DFT results

ordered GeSe₀.₂₅Te₀.₇₅ in Pm, monoclinic by HLE16 => reflectance R at λ = 589 nm 66.63 %, refractive index at 589 nm 4.301, extinction coefficient κ (λ = 589 nm) 4.843, refractive index at 193 nm 1.119, extinction coefficient κ (λ = 193 nm) 1.589
wurtzite GaN, Hf_Ga, site fraction 1/18 by DFT (PBEsol) => reflectance R at λ = 589 nm 14.07 %, refractive index at 589 nm 2.199, extinction coefficient κ (λ = 589 nm) 0.041, refractive index at 193 nm 2.622
Zn₄AlIn₃N₄O₄ in P1, triclinic by hybrid DFT (HSE06) => reflectance R at λ = 589 nm 19.34 %, refractive index at 589 nm 2.550, extinction coefficient κ (λ = 589 nm) 0.206, refractive index at 193 nm 2.278, extinction coefficient κ (λ = 193 nm) 0.788
CaGe₂P₂ in C2/m, monoclinic by DFT (LDA) => reflectance R at λ = 589 nm 48.99 %, refractive index at 589 nm 5.045, extinction coefficient κ (λ = 589 nm) 1.738, refractive index at 193 nm 0.668, extinction coefficient κ (λ = 193 nm) 2.163
MoWTl₂O₈ in Immm, orthorhombic by DFT (PBEsol) => reflectance R at λ = 589 nm 15.81 %, refractive index at 589 nm 2.170, extinction coefficient κ (λ = 589 nm) 0.511, refractive index at 193 nm 1.590, extinction coefficient κ (λ = 193 nm) 1.096
La4Pt4MgIn in P4/m by DFT (PBEsol) => reflectance R at λ = 589 nm 47.81 %, refractive index at 589 nm 2.516, extinction coefficient κ (λ = 589 nm) 2.631, refractive index at 193 nm 1.174, extinction coefficient κ (λ = 193 nm) 2.138
Zr₂MoO₆ in C2/m, monoclinic by MS0 => reflectance R at λ = 589 nm 17.94 %, refractive index at 589 nm 2.462, extinction coefficient κ (λ = 589 nm) 0.120, refractive index at 193 nm 2.396, extinction coefficient κ (λ = 193 nm) 0.952
Ru5Pt3Al8 in Pm-3m by v2-sregTM (remark: doubtful) => reflectance R at λ = 589 nm 46.92 %, refractive index at 589 nm 2.806, extinction coefficient κ (λ = 589 nm) 2.581